With DFT-r2SCAN, we obtain for a (111) slab of AuCa2Sb in Fm-3m, no. 225 an IP of 3.1 eV.
Calculations on a (102) slab of GaCd2CuTe4 in I-42m, no. 121 with r2SCAN+rVV10 yield an IP of 5.0 eV.